Simulation summary

When In4Al2NSb2As3 (Pm) is calculated with LDA (remark: doubtful: it includes the strain energy of another functional's geometry), the mixing energy relative to In₄Al₂NSb₅ and In₄Al₂NAs₅ in the Pm structure is 16.89 meV atom⁻¹.